Computed values

Q: What does r2SCAN meta-GGA give for Ga3O3(PO4) (R3m, No. 160)?
A: The shear modulus is 68 GPa and the Young's modulus is 179 GPa.

Q: What does r²SCAN+rVV10 give for Pm-3m PdCu3(110) on P4/nmm TaMoN(001)?
A: The work of separation is 2.10 J/m², the shortest distance across is 2.19 Å and the contact potential is 1.72 eV.